Calculated properties

## indium gallium aluminum phosphide InGaAlP3 [Cm]
DFT (PBE) results
directionally averaged hole effective mass (harmonic mean): 0.238 m_0

## ordered W0.25Mo0.75S2 [P-6m2]
GFN1-xTB (tight binding) results
remark: doubtful: it relaxed to a cell whose proportions differ from the given one's by over 8%
directionally averaged hole effective mass (harmonic mean): 0.862 m_0
Voigt–Reuss–Hill shear modulus: 27.12 GPa
E_Hill: 70.03 GPa
second-order elastic constant C11: 163.0 GPa
second-order elastic constant C12: 41.63 GPa

## HfSiC2 [R3m]
AM05 results
remark: doubtful
directionally averaged hole effective mass (harmonic mean): 1.238 m_0

## B6P5N [Cm]
r2SCAN+rVV10 results
directionally averaged hole effective mass (harmonic mean): 0.298 m_0

## GeSi3 [P3m1], +3% biaxial strain in the (0001) plane, other dimensions held
DFT (LDA) results
remark: doubtful: the gap is so narrow that the bands may be inverted
directionally averaged hole effective mass (harmonic mean): 0.167 m_0

## SnGe2SiO8 [P3m1]
AM05 results
directionally averaged hole effective mass (harmonic mean): 2.400 m_0

## magnesium zinc oxide Mg5ZnO6 [Cmmm]
DFT (PBEsol) results
directionally averaged hole effective mass (harmonic mean): 0.846 m_0

## lanthanum gold titanium oxide LaAuTi2O6 [P4/mmm]
DFT (PBEsol) results
remark: doubtful
directionally averaged hole effective mass (harmonic mean): 1.346 m_0

## Bi2Te2Se, two-dimensional structure, +1.5% biaxial strain in its plane
DFT (PBEsol) results
directionally averaged hole effective mass (harmonic mean): 0.568 m_0

## BiSbS3 [C2], +3.6% biaxial strain in the (100) plane, other dimensions held
PBE+D3(BJ) results
remark: doubtful: it relaxed to a cell whose proportions differ from the given one's by over 8%
directionally averaged hole effective mass (harmonic mean): 0.739 m_0
energy difference ΔE with respect to the unstrained lattice: 14.60 meV/atom
mean in-plane stress σ_∥ (positive = tensile): 2.396 GPa

## ordered Hf0.2Zr0.8O2 [I4/m], +1.5% biaxial strain in the (001) plane, other dimensions held
DFT (PBEsol) results
directionally averaged hole effective mass (harmonic mean): 0.702 m_0
energy difference ΔE with respect to the unstrained lattice: 9.181 meV/atom
mean in-plane stress σ_∥ (positive = tensile): 9.344 GPa

## lutetium yttrium oxide LuYO3 [P3m1], at 10 GPa
DFT (PBEsol) results
remark: doubtful
directionally averaged hole effective mass (harmonic mean): 0.792 m_0

## KLaHf2O6 [Amm2]
DFT (PBEsol) results
directionally averaged hole effective mass (harmonic mean): 1.375 m_0

## ordered Sc0.25Ga0.5Al0.25N [Cm]
DFT (LDA) results
directionally averaged hole effective mass (harmonic mean): 0.430 m_0

## LaLuSi2O7 [C2]
DFT (PBEsol) results
remark: doubtful
directionally averaged hole effective mass (harmonic mean): 1.923 m_0

## ordered Sn0.5Ge0.5S0.25Se0.75 [Pm]
rev-vdW-DF2 results
directionally averaged hole effective mass (harmonic mean): 0.355 m_0

## cadmium manganese telluride Cd3MnTe4 [Pmm2], +4.5% biaxial strain in the (001) plane, other dimensions held
DFT (r2SCAN) results
directionally averaged hole effective mass (harmonic mean): 0.286 m_0
highest spin moment of any atom: 4.500 Bohr magnetons
energy difference ΔE with respect to the unstrained lattice: 33.84 meV/atom
mean in-plane stress σ_∥ (positive = tensile): 3.205 GPa

## GeBi4Te7 [P-3m1]
vdW-DF-cx results
directionally averaged hole effective mass (harmonic mean): 0.072 m_0

## Mg2Cd3ZnTe6 [C222], -0.5% uniaxial strain along [100]
DFT (r2SCAN) results
directionally averaged hole effective mass (harmonic mean): 0.311 m_0
energy difference ΔE with respect to the unstrained lattice: 0.082 meV/atom
uniaxial stress σ (positive in tension): -0.131 GPa

## sillimanite (Al2SiO5)
PBE+D4 results
directionally averaged hole effective mass (harmonic mean): 2.443 m_0

## GaAlSe3 [Cm]
DFT (PBEsol) results
directionally averaged hole effective mass (harmonic mean): 0.747 m_0

## potassium niobium selenide KNbSe3 [R3m]
rSCAN results
directionally averaged hole effective mass (harmonic mean): 0.510 m_0

## SnGeS4 [P-3m1]
r2SCAN+rVV10 results
directionally averaged hole effective mass (harmonic mean): 0.869 m_0

## ordered SnZr0.5Ti0.5O3 [Pmm2], +2% uniaxial strain along [001]
DFT (LDA) results
remark: doubtful
directionally averaged hole effective mass (harmonic mean): 0.554 m_0